1. FeCo4Pd3Pt3Cu [Pm]: r²SCAN+rVV10 magnetization M 1.1 μ_B/atom
2. Mn2GeBr6 [C2/m, no. 12], nanosheet, 2 layers: hybrid DFT (HSE06) magnetization M 1.1 μ_B/atom
3. vanadium tungsten oxide VW3O8 [Immm, no. 71]: DFT (PBEsol) magnetization M 0.1 μ_B/atom
4. intermetallic RuCo3 [P-6m2, no. 187], (11-20) slab, 3.8 Å film: DFT (PBEsol) magnetization M 1.3 μ_B/atom
5. intermetallic MnRu3 [Pmmn, no. 59], (100) slab, 8.3 Å film: TASK (remark: doubtful) magnetization M 0.5 μ_B/atom
6. MnCu3O4 [Fmmm]: rMS-RPBEl magnetization M 0.7 μ_B/atom
7. Zn2VO4 [C2/m]: DFT (PBEsol) magnetization M 0.1 μ_B/atom
8. LaNi9In2 [P4/mbm], (100) surface, 4.1 Å film: optPBE-vdW magnetization M 0.2 μ_B/atom
9. intermetallic FeRu3Ga2 [Amm2, no. 38]: DFT (PBEsol) (remark: doubtful: it relaxed to a cell whose proportions differ from the given one's by over 8%) magnetization M 0.5 μ_B/atom
10. vanadium chromium iron silicide VCrFeSi [F-43m, no. 216], (110) slab, 6.0 Å film: rMS-RPBEl (remark: doubtful) magnetization M 0.6 μ_B/atom
11. manganese aluminum germanide MnAl2Ge [Cmcm, no. 63], (001) slab, 11.8 Å film: hybrid DFT (HSE06) magnetization M 0.6 μ_B/atom
12. manganese phosphide Mn3P [I-4, no. 82]: DFT (PBEsol) magnetization M 0.2 μ_B/atom
13. intermetallic Fe4Zn3, (001)-oriented film, about 10 Å thick ({100} on the underlying cubic axes), with In for the outermost Zn: hybrid DFT (HSE06) magnetization M 1.6 μ_B/atom
14. intermetallic MnPd8 [I4/mmm, no. 139], (100) slab, 8.2 Å film: DFT (PBEsol) magnetization M 0.6 μ_B/atom
15. La2ZnVO6 [R-3], (11-20) surface, 5.6 Å film: DFT (PBEsol) magnetization M 0.1 μ_B/atom
16. intermetallic CoNiCu3, (11-20)-oriented film, about 7 Å thick, with Ir for the outermost Co: DFT (PBEsol) magnetization M 0.3 μ_B/atom
17. FrCrSe2 [R-3m]: OFR2 magnetization M 0.8 μ_B/atom
18. CmCl3 [P63/m, no. 176], (0001) slab, 6.2 Å film: optPBE-vdW magnetization M 1.8 μ_B/atom
19. yttrium manganese iron germanide YMnFeGe2, (100)-oriented film, about 8 Å thick, with Cu for the outermost Mn: DFT (PBEsol) magnetization M 0.3 μ_B/atom
20. yttrium manganese aluminum silicide Y3MnAl3Si2 [P-62m, no. 189]: TM (remark: not the ground state) magnetization M 0.2 μ_B/atom
21. intermetallic Ti6CoCu5 [C2/m, no. 12], (001) slab, 6.3 Å film: DFT (r2SCAN) magnetization M 0.7 μ_B/atom
22. intermetallic Ti5Co7 [P-3m1, no. 164], (10-10) slab, 12.4 Å film: DFT (PBEsol) magnetization M 0.1 μ_B/atom
23. cobalt osmium fluoride CoOsF6 [R-3, no. 148], (11-20) slab, 10.4 Å film: DFT (PBEsol) magnetization M 0.8 μ_B/atom
24. tungsten vanadium oxide WVO4 [Pbcn, no. 60]: MGGAC (remark: not the ground state) magnetization M 0.5 μ_B/atom